Computed values

Calculations on Rb3H6TeO6Cl3 (R-3c) with r²SCAN yield a density-of-states mass of conduction electrons of 0.90 m₀, a CB effective density of states at 300 K of 2.2e+19 cm^-3, a spacing of the two lowest CBs of 0.58 eV, a hole eff. mass of 21 m₀, a hole density-of-states effective mass of 24 m₀ and a valence-band effective DOS at 300 K of 3e+21 cm^-3.

Calculations on Sc5TiPt6 (Immm) with r²SCAN yield a reflectance (λ = 450 nm) of 20 %, a reflectance (λ = 550 nm) of 53 %, a reflectance (λ = 633 nm) of 61 % and a reflectance (λ = 650 nm) of 62 %.

Calculations on ScYH2Br4 (P-6m2) with r²SCAN+rVV10 yield an occupation n_4d per Y atom of 1.9, an occupation n_3d per Sc atom of 1.7, an occupation n_1s per H atom of 1.2, an occupied H 1s band center relative to the valence band maximum of -2.81 eV, an occupation n_4p per Br atom of 5.3 and an occupied Br 4p band center relative to the valence band maximum of -2.44 eV.

Calculations on CuMnCr4S8 (F-43m) with r²SCAN yield a magnetic moment of 1.14 Bohr magnetons per atom.

With r²SCAN, we obtain for HfSe (P-6m2) an elastic constant C11 of 205 GPa, an elastic constant C12 of 86.6 GPa, an elastic constant C13 of 101 GPa, an elastic constant C33 of 252 GPa and an elastic constant C44 of 130 GPa.

With r²SCAN, we obtain for SrAgScSe2S (Cmcm) an electron effective mass of 0.88 m₀.

Calculations on Gd5As2O10Cl (C2/m) with r²SCAN yield a density-of-states mass of conduction electrons of 2.1 m₀, a CB effective density of states at 300 K of 7.8e+19 cm^-3, a separation between the lowest conduction band and the next one of the same spin of 0.04 eV, a hole eff. mass of 6.0 m₀, a hole density-of-states effective mass of 9.8 m₀ and a valence-band effective DOS at 300 K of 7.7e+20 cm^-3.

Calculations on BaAlB4O8(OH)·H2O (C2/c) with r²SCAN yield an electron effective mass of 0.59 m₀.

Calculations on Al2Pt4La3 (C2/m) with r²SCAN yield an absorption cross section per particle volume (C_abs/V) for a small sphere immersed in water, 400 to 700 nm of 20 μm²/μm³ and an absorption cross section per particle volume (C_abs/V) for a small sphere immersed in water, 700 to 1350 nm of 6.0 μm²/μm³.

Calculations on MoZnCsF6 (Imma) with r²SCAN+U yield a μ_0M_s of 0.23 T.

Calculations on CuPd2Ta (Pmmn) with r²SCAN yield an average interband contribution to Im(ε) in the 800–2500 nm range of 22.

With r²SCAN+U, we obtain for TiO (P1) an electron effective mass of 1.50 m₀.